Computed values

Task: estimate the a study of an altermagnet's splitting in HSE06 (with PBEsol's k-mesh correction) result for orthorhombic FeOF (Pmn2_1).
Answer: mean altermagnetic spin-splitting energy calculated with the HSE06 hybrid functional 0.096 eV

Task: estimate the r2SCANh result for trigonal SrAlPbH (P-3m1).
Answer: theoretical min. direct gap 1.22 eV, crystal density 5.78 g/cm^3 and E_hull (compound itself excluded from the hull) 15 meV per atom